Calculated properties

We ran DFT (LDA) on TiTaCo4Pt2 [No. 25] (remark: doubtful) and found that its average volume per atom is 12.3 Å3/atom.

When TaTiMn4B2 [No. 38] ([100] axis strained uniaxially by +2.4%) is calculated with DFT-PBEsol, the average volume per atom is 10.6 Å3/atom.

We ran DFT-PBEsol on BaLi4Bi2 [No. 166] and found that its average volume per atom is 25.5 Å3/atom.

When ordered Ga0.5Al0.5P0.25Sb0.75 [No. 1] is calculated with PET-OMAD-S+D3(BJ) (machine-learned potential), the average volume per atom is 25.5 Å3/atom.